HSE06@PBE run on N4 Zr3 (space group I-43d, no. 220) finished: calculated VBM–CBM gap = 2.73 eV [experimental value: N4 Zr3 (cubic Th3P4 type, I-43d): band gap 1.6 eV (direct; spectroscopy combined with theory, soft X-ray spectroscopy)]
DFT-LDA run on Ag1 Ni2 Sn1 (space group Fm-3m, no. 225) finished: mean atomic volume = 13.7 Å³/atom
GGA-PBE run on P3 Sn1 (space group R-3m, no. 166), external pressure of 2 GPa (remark: without LO-TO splitting) finished: ω_max(Γ) = 389 cm^-1
r²SCAN run on Co3 Fe4 Ni1 (space group Im-3m, no. 229) finished: D(E) averaged from about 0.2 eV below to about 0.2 eV above EF = 0.788 states/eV per atom, DOS spin polarization near EF = -65.44 %, maximum site-projected spin moment = 3.098 μB
MACE-MPA-0 (machine-learned potential) run on Au1 Th1 (space group Cmcm, no. 63) finished: lowest optical-branch frequency at the BZ center (negative for an imaginary mode) = 48.01 cm^-1
GGA-PBEsol run on Ba1 Cu1 O5 Ru1 Y1 (space group P4mm, no. 99), -0.8% (001) biaxial strain finished: mean atomic volume = 12.5 Å³/atom
DFT-LDA run on GaAlBP3 (space group Cm) finished: formation energy from the elements = -0.14 eV atom⁻¹
AM05 run on Bi1 Cu6 Ga1 (space group P-6m2, no. 187), (0001) in-plane biaxial strain of +1%, no out-of-plane cell relaxation finished: D(E) averaged from about 0.2 eV below to about 0.2 eV above EF = 0.307 states/eV per atom
GGA-PBEsol run on Ga2 In1 N5 Sc2 (space group Immm, no. 71) finished: mean atomic volume = 10.9 Å³/atom
PBE+D3 run on Ca1 Ga1 Ge1 H1 (space group P3m1, no. 156) (remark: without LO-TO splitting) finished: ω_max(Γ) = 1205 cm^-1
RPBE run on Mo1 Se2 Te2 W1 (space group P3m1, no. 156), under uniaxial strain of +1.5% in the [11-20] direction finished: calculated VBM–CBM gap = 0.54 eV
r2SCAN+rVV10 run on Ga1 Sb1 Te3 (space group R3m, no. 160) (remark: doubtful: it includes the strain energy of another functional's geometry) finished: formation energy from the elements = -0.15 eV atom⁻¹